DFT results

Calculations on C24H28O11S2 [C2] with r2SCAN+rVV10 yield an average Bader volume of C of 9.4 Å^3, an average Bader volume of H of 6.3 Å^3, an average Bader volume of O of 16.5 Å^3 and an average Bader volume of S of 5.5 Å^3.
With r2SCAN shifted to the HSE06 gap, we obtain for CsHgAlF6 [Imma, orthorhombic] a long-wavelength index of refraction of 1.52, an electronic dielectric constant of 2.32, a n(589 nm) of 1.54, a long-wavelength birefringence of 0.019, a birefringence value (Δn) at λ = 589 nm of 0.022 and an Abbe number V_d of 60.
With r2SCAN meta-GGA, we obtain for Zr4Ni3Rh [Pmm2, orthorhombic] a modulus of elasticity in shear of 33.4 GPa, a Young's modulus E of 93.4 GPa, a Poisson coefficient of 0.40, a mass per unit volume of 7.87 g cm⁻³, a modulus of hydrostatic compression of 151 GPa and a universal anisotropy index (5G_V/G_R + K_V/K_R − 6) of 4.3.
With r2SCAN meta-GGA, we obtain for WRu2P [P4/mmm, tetragonal] an occupation n_5d per W atom of 4.8, a band center ε_5d − E_F of occupied W states of -2.77 eV, an occupation n_4d per Ru atom of 7.2, a band center ε_4d − E_F of occupied Ru states of -3.19 eV, an occupation n_3p per P atom of 3.2 and a band center ε_3p − E_F of occupied P states of -5.99 eV.
With r2SCAN meta-GGA, we obtain for the 99Ru Mössbauer spectrum of BaNiRuP2 [I-4m2] a δ_IS (Ru, rel. to Ru metal) of -0.27 mm/s, a quadrupole coupling eQV_zz at the Ru site of -0.06 mm/s, a V_zz(Ru) of -0.73 ×10²¹ V/m² and an EFG asymmetry (Ru) of 0.00.
Calculations on PdCuAu4 [C2/m] with r2SCAN meta-GGA yield a minimum Cu–Au interatomic distance of 2.74 Å and a minimum Pd–Au interatomic distance of 2.74 Å.
Calculations on CoPtAsO6 [P-31c] with r2SCAN+U yield a modulus of elasticity in shear of 83.2 GPa, a Young's modulus E of 213 GPa, a Poisson coefficient of 0.28, a mass per unit volume of 7.60 g cm⁻³, a modulus of hydrostatic compression of 149 GPa and a universal anisotropy index (5G_V/G_R + K_V/K_R − 6) of 0.57.
Calculations on UZrS4 [C2/m, monoclinic] with r2SCAN+rVV10 yield a magnetization M of 0.33 μB per atom.
With r2SCAN meta-GGA, we obtain for VFeRuIr [Pmmm, orthorhombic] a plasma energy ħω_p of 4.45 eV, a √⟨v_F²⟩ of 4.01 ×10⁵ m/s, a ρ_0λ product of 10.8 ×10⁻¹⁶ Ω m², a minimum plasma energy ħω_p of 3.97 eV, a largest principal plasma frequency of 4.99 eV and a product of resistivity and electron mean free path along the most favourable axis of 8.54 ×10⁻¹⁶ Ω m².
With r2SCAN+U, we obtain for CaLaMnMoO6 [Pc, monoclinic] a minimum Mo–O interatomic distance of 1.91 Å, a minimum Mn–O interatomic distance of 2.11 Å, a minimum Ca–O interatomic distance of 2.33 Å and a minimum La–O interatomic distance of 2.36 Å.
Calculations on Ba3MgPt2O9 [P-3m1, trigonal] with r2SCAN meta-GGA yield a mean local plus induced spin moment per Pt atom of 1 μB.
With r2SCAN+rVV10, we obtain for C14H11ClF3N [P-1] a minimum H–N interatomic distance of 1.03 Å, a minimum C–H interatomic distance of 1.08 Å, a nearest-neighbour C–C distance of 1.35 Å, a minimum C–F interatomic distance of 1.35 Å and a minimum H–Cl interatomic distance of 2.32 Å.
Calculations on Pt2TiGa [Pmmn, orthorhombic] with r2SCAN meta-GGA yield a calculated bandgap energy of 0.00 eV.
Calculations on Cs3NpF6 [C2/m, monoclinic] with r2SCAN meta-GGA yield an energy above the hull (EAH) of 13 meV/atom, an atomization energy per atom of 4.56 eV per atom, a mass per unit volume of 4.91 g cm⁻³ and an E_form (SOC) of -3.362 eV per atom.
With r2SCAN+rVV10, we obtain for La6Sb2Se3S [C2/m] a volume of 29.9 Å3/atom.
Calculations on BaPd4Sn4 [I4/m] with r2SCAN meta-GGA yield a DOS at the Fermi level (SOC included) of 0.23 per eV per atom.